Simulation summary

DFT-r2SCAN run on orthorhombic SnTi (space group Pnma, orthorhombic) finished: V/N = 20.2 Å^3/atom